First-principles data

At the PBE+D3(BJ) level, monoclinic H2CdGeO4 (Pm, No. 6) ((001) biaxial strain, ε = -2%) shows a calculated Eg of 1.39 eV. At the LDA level, orthorhombic MnSnBi (Fmmm, No. 69) (biaxially strained by -2.25% in the (010) plane, cell otherwise fixed) shows a calculated Eg of 0.00 eV. According to PBEsol, rhombohedral ordered Mg0.5Zn0.5Te (R3m, No. 160) (pressurized to 0.5 GPa) has a calculated Eg of 1.35 eV. According to HSE06@PBE, tetragonal KMgP (P4/nmm, No. 129) (biaxially strained by -4.5% in the (110) plane, cell otherwise fixed) has a calculated Eg of 2.84 eV.